Computed values

Sb(SiMe3)3 adsorbed on bare Cu(111), molecularly adsorbed at 0.67 per nm² / r²SCAN+rVV10 (remark: this method missed its lab check) / adsorbate binding energy E_b (more negative = stronger binding): -2.16 eV
HBr surface species on a NbSi₂(101̄2) slab with silicon termination / r²SCAN+rVV10//rev-vdW-DF2 (remark: the same calculation in rev-vdW-DF2 missed its lab check) / adsorption energy ΔE_ads (exothermic negative): -0.28 eV
NO on amorphous Al₂O₃ (7.2 F per nm²), molecularly adsorbed at 0.90 per nm² / r²SCAN+rVV10 (remark: not checked against measurements; one small patch, and a learned potential made the glass; the surface is metastable, as it has a lower form) / adsorbate binding energy E_b (more negative = stronger binding): -0.55 eV
O₃ on C-type (bixbyite) In₂O₃(111) after fluorination to 3.4 bridging F per square nanometre, molecularly adsorbed at 0.56 per nm² / r²SCAN+rVV10 (remark: not checked against measurements) / adsorbate binding energy E_b (more negative = stronger binding): -0.82 eV
CH₂C(OH)CHCO on Ni(111) / RPBE//rev-vdW-DF2 (remark: the same calculation in rev-vdW-DF2 missed its lab check) / adsorption energy ΔE_ads (exothermic negative): -0.75 eV / energy of formation from CH₄(g), H₂O(g) and H₂(g): 6.76 eV
aniline adsorbed on fluorinated monoclinic HfO2(001), with 7.6 bridging F per nm², molecularly adsorbed at 0.95 per nm² / RPA@PBEsol//r²SCAN+rVV10 (remark: not checked against measurements; one of several forms of this termination; the surface is metastable, as it has a lower form) / adsorbate binding energy E_b (more negative = stronger binding): -1.53 eV
atomic Cl adsorbed on a free sheet of graphene, 0.77/nm² coverage / r²SCAN+rVV10 (remark: not checked against measurements) / adsorbate binding energy E_b (more negative = stronger binding): -0.84 eV / adsorption energy referenced to half a gas-phase Cl₂ molecule: 0.47 eV
Si(nPr)Cl3 adsorbed on bare Co(0001), coverage 1.19 per nm², intact / r²SCAN+rVV10 (remark: this method missed its lab check; at best metastable, as a reacted form is lower in r2SCAN+rVV10) / adsorbate binding energy E_b (more negative = stronger binding): -0.81 eV
CH3CH2CH3 adsorbed on Si-terminated IrSi(011) (axes b < a < c) / rev-vdW-DF2 (remark: this method missed its lab check) / adsorption energy ΔE_ads (exothermic negative): -0.35 eV / formation energy relative to CH₄(g) and H₂(g): 0.98 eV
SiF₄ at bare θ-TaN(0001) with Ta termination, molecularly adsorbed at 1.12 per nm² / r²SCAN+rVV10 (remark: this method missed its lab check; the surface is metastable, as it has a lower form; at best metastable, as a reacted form is lower in r2SCAN+rVV10) / adsorbate binding energy E_b (more negative = stronger binding): -1.23 eV
HI on clean anatase TiO₂(101), molecularly adsorbed at 0.86 per nm² / ωB97M-V//r²SCAN+rVV10 (remark: not checked against measurements; at best metastable, as a reacted form is lower in r2SCAN+rVV10) / adsorbate binding energy E_b (more negative = stronger binding): -0.47 eV
HCOOH on Br-precovered Mo(110) (5.3 Br/nm²), 1.12 nm² surface supercell / rev-vdW-DF2 (remark: this method missed its lab check on clean surfaces; the layer rearranges into a higher form than its reference, and a lower one may exist) / adsorption energy ΔE_ads (exothermic negative): -1.04 eV / coverage-induced change in adsorption energy from the clean surface (positive if weaker): 0.65 eV